DFT results

crystal  system  theory  remark  E(both gaseous products desorbed) − E(both adsorbed) [eV]
hydroxylated β-Ga2O3(010) with 5.8 terminal and 5.8 bridging OH per nm²  etch step *Ga + *OH + HF(g) + HF(g) → *Ga-F + HF(g) + H2O(g) (HF turning OH into H2O, with a second HF as the proton's relay), 1.37 nm² surface cell  rev-vdW-DF2//r2SCAN+rVV10  not checked against measurements; a better way to the gas may need less  1.90